low-density amorphous InGaZnO4 (5.53 g/cm³), O atom (bonded to 2 In and 2 Zn at 1.99 to 2.13 Å), defect-free, melt-quenched sample 1 by r²SCAN (remark: such values missed their lab check; a learned potential made the glass) -> ¹⁷O C_Q 2.42 MHz, asymmetry parameter η of the electric field gradient tensor 0.34
slab model of the tetragonal Hf0.5Zr0.5O2 (101) surface (P42/nmc, free-standing, 4 cation layers), Miller indices referred to a 3.6 × 3.6 × 5.2 Å cell, alternating Hf and Zr planes, clean surface by r2SCAN+rVV10 (remark: not checked against measurements) -> separation of cation layers 1 and 2 (layer 1 at the face with the higher vacuum level) 2.890 angstrom, separation of cation layers 2 and 3 (layer 1 at the face with the higher vacuum level) 2.934 angstrom, separation of cation layers 3 and 4 (layer 1 at the face with the higher vacuum level) 2.886 angstrom
the reaction H2* + I* → HI* + H* on Al-terminated θ-CuAl2(001) by optB88-vdW//rev-vdW-DF2 (remark: not checked against measurements) -> reaction energy at infinite separation of the adsorbed species 1.31 eV
tetragonal (P42/nmc) Hf0.5Zr0.5O2:Al with Al at a cation-site fraction of 12.5% and compensating V_O at an O-site fraction of 3.12%, in-plane lattice fixed to the polar phase's (111) plane at -2% biaxial strain, most stable orientation of this phase, one Hf14Zr14Al4O62 special quasirandom structure by r2SCAN+rVV10 (remark: the tetragonal cell is distorted, and is tetragonal only on average) -> effective coordination number of aluminum 4.2, average bond length l_av of Al 1.812 angstrom, effective coordination number of hafnium 6.5, average bond length l_av of Hf 2.120 angstrom, effective coordination number of zirconium 6.8, average bond length l_av of Zr 2.143 angstrom
cubic boron arsenide, P atom occupying a B lattice site (P_B), charge state 0, 1×10²⁰ defects per cm³ by r2SCAN + T-matrix and Boltzmann transport (remark: this method missed its lab check; rough, as its electronic state depends on the k-points) -> average inverse relaxation time for phonon-defect scattering at 1.5 THz (force-constant change ΔK only) 11 ns⁻¹, average inverse relaxation time for phonon-defect scattering at 2 THz (force-constant change ΔK only) 180 ns⁻¹, average inverse relaxation time for phonon-defect scattering at 3 THz (force-constant change ΔK only) 170 ns⁻¹, average inverse relaxation time for phonon-defect scattering at 4 THz (force-constant change ΔK only) 75 ns⁻¹, average inverse relaxation time for phonon-defect scattering at 6 THz (force-constant change ΔK only) 67 ns⁻¹, average inverse relaxation time for phonon-defect scattering at 8 THz (force-constant change ΔK only) 62 ns⁻¹
CH3CCHCCH2 surface species on ScSi(010) with Sc and Si in the topmost layer (axis lengths c < a < b) by rev-vdW-DF2 (remark: this method missed its lab check) -> ΔE_f [CH4(g)/H2(g) reference] 4.78 eV
reaction TiCpCl3* + H* → TiCl3* + CpH* on Al-terminated Al3Ti(110) by harmonic transition-state theory on RPBE//rev-vdW-DF2 (remark: the path may rise further; only an estimate, as no saddle converged) -> log10 k_b (s⁻¹ per site, unit coverages) at 300 °C 10.5
CH3-functionalized α-cristobalite SiO2(101) with 4.9 Si–CH3 sites/nm², C atom (in C5H8O2; bonded to O and 2 C, and to C of the surface) of reacted acetylacetone (enol) (turned into C6H11O2 (with CH3 from the slab, on Si)), at a coverage of 0.61/nm² by r2SCAN ΔSCF on r2SCAN+rVV10 geometries (remark: not checked against measurements; other products may be lower) -> C 1s BE relative to C coordinated to O and 2 C in acetylacetone vapor (1.31, 1.38 and 1.49 Å from the adjacent heavy atoms) -1.22 eV, initial-state part of the C 1s shift (relative to C bonded to O and 2 C in gaseous Hacac, 1.31, 1.38 and 1.49 Å from its heavy neighbours) -0.52 eV, final-state (screening) part of the C 1s shift (relative to C bonded to O and 2 C in gaseous Hacac, 1.31, 1.38 and 1.49 Å from its heavy neighbours) -0.70 eV
a-Ta2O5 slab with 4.7 surface OH per nm², bis(acetylacetonato)dicarbonylruthenium adsorbed, A = 1.27 nm², P = 10 Pa by transition-state theory on ωB97M-V//r2SCAN+rVV10 (remark: not checked against measurements; crowded by its periodic images; one patch of a glass that a learned potential made; the slab has a lower form) -> log10 of the equilibrium site occupancy (fraction of sites) by the intact molecule at 250 °C, neglecting reactions -0.8
amorphous oxide of Ga and Zn in the atomic ratio 1:1, Zn atom (bonded to 4 O at 1.88 to 2.10 Å), defect-free, melt-quenched sample 1 by r²SCAN (remark: such values missed their lab check; a learned potential made the glass) -> ⁶⁷Zn quadrupolar coupling constant C_Q -23.8 MHz, asymmetry parameter η of the electric field gradient tensor 0.80
W (110), bare, reaction C11H19O2* + H2O → Hthd + OH* at a full inhibitor layer of 2,2,6,6-tetramethyl-3,5-heptanedione (enol) (bound by Hthd → C11H19O2* + ½ H2; 1.3 per nm²), A = 1.48 nm², P = 10 Pa by transition-state theory on optB88-vdW//r2SCAN+rVV10 (remark: r2SCAN+rVV10 missed its lab check on layers' densities and losses; a higher saddle may lie on the way) -> Arrhenius activation energy of the reaction from the adsorbed state at 250 °C 0.50 eV, log10 k_fwd (k_fwd in s⁻¹, adsorbed reactant) at 250 °C 6.5, log10 of the backward rate constant (s⁻¹) at 250 °C 12.4, log10 of the reaction probability at 250 °C -19.7
the gas-phase dissociative electron attachment e⁻ + AlEt → Al⁻ + C2H5 by PBE0-D3(BJ)//ωB97X-D3(BJ) (remark: not checked against measurements) -> thermochemical threshold at 0 K 2.13 eV